First-principles data

CO2(ads) → CO(ads) + O(ads) on Rh(211) with a preadsorbed CO density of 9.4 nm⁻², slab cell with a surface area of 1.07 nm²; harmonic transition-state theory on optB88-vdW//rev-vdW-DF2 (remark: the same calculation in rev-vdW-DF2 missed its lab check on clean surfaces' barriers); log10 of the forward rate constant in s⁻¹ at 200 °C: -3.3; log10 of the forward rate constant in s⁻¹ at 300 °C: -0.8; log10 of the forward rate constant in s⁻¹ at 400 °C: 0.9; lg(k_rev/s⁻¹) at 300 °C, site-normalised, unit coverages: 5.2; log10(sr) at 300 °C, with sr the reactive sticking coefficient without blocking by the layer: -13.3
reaction IrCp(CO)2* → Ir(cyclo[CCHCHCHCH])(CO)2* + H* on Ir(211) precovered with 7.7 NH per nm², slab cell with a surface area of 1.82 nm²; harmonic transition-state theory on rev-vdW-DF2 (remark: this method missed its lab check on clean surfaces' barriers; may be too fast, as any rise to the separated fragments isn't counted); log10 of the forward rate constant in s⁻¹ at 200 °C: 6.9; log10 of the forward rate constant in s⁻¹ at 300 °C: 7.9; log10 of the forward rate constant in s⁻¹ at 400 °C: 8.7; log10(sr) at 300 °C, with sr the reactive sticking coefficient without blocking by the layer: 0.0
the reaction Ru(PhEt)(chd)* + O* → Ru(cyclo[CH2CHCHCHCHCH])(PhEt)* + OH* on Ru(10-11), PhEt: ethylbenzene, chd: 1,3-cyclohexadiene; harmonic transition-state theory on optB88-vdW//rev-vdW-DF2 (remark: the same calculation in rev-vdW-DF2 missed its lab check on barriers; an adsorbed state has a lower form, perhaps behind a barrier; a lower path, on which other bonds change too, may exist); base-10 logarithm of the per-site forward rate constant in s⁻¹ at 200 °C and unit coverages: -7.3; base-10 logarithm of the per-site forward rate constant in s⁻¹ at 300 °C and unit coverages: -3.7; base-10 logarithm of the per-site forward rate constant in s⁻¹ at 400 °C and unit coverages: -1.1